First-principles data

[PBE] SiO2 (I-4), (110) surface, 12.5 Å film: electron affinity = 4.4 eV [measured: SiO2 (phase not stated): electron affinity 0.9 eV]
[HSE06] tetragonal ZrO₂, (100) face, 5.4 Å thick film: electron affinity = 1.8 eV [measured: ZrO2 (phase not stated): electron affinity 2.07 eV]
[HSE06] tetragonal GeSi₂ (No. 119), (100) face, 7.9 Å film with H-terminated surfaces: electron affinity = 3.2 eV
[r2SCAN] Al2PAs (R3m), (11-20) surface, 5.9 Å film: electron affinity = 5.1 eV
[r2SCAN+D3(BJ)] orthorhombic Rb₂SnO₂ (No. 19), (100) face, 8.8 Å thick film: electron affinity = 0.5 eV
[PBE0@PBE] monoclinic TlAlBr₄ (No. 12), 2D sheet, 1-layer: electron affinity = 3.1 eV
[HSE06@PBE] orthorhombic In₂SeS (No. 31), (100) face, 8.2 Å thick film: electron affinity = 4.2 eV
[PBE] trigonal InAlN₂ (No. 156), (112̄0) face, 8.3 Å thick film: electron affinity = 4.3 eV
[PBE] La2ScFeO6 (P-6m2), (11-20) surface, 3.8 Å film (remark: not the ground state): electron affinity = 3.0 eV
[PBEsol] Cu2SnS3 (Cc), (010) surface, 11.4 Å film: electron affinity = 4.8 eV
[PBE] trigonal HgCd₂S₂Se (No. 156), (112̄0) face, 6.4 Å thick film: electron affinity = 4.4 eV
[PBEsol] cubic diamond (C), (110) face, 3.8 Å film with H-terminated surfaces: electron affinity = 1.1 eV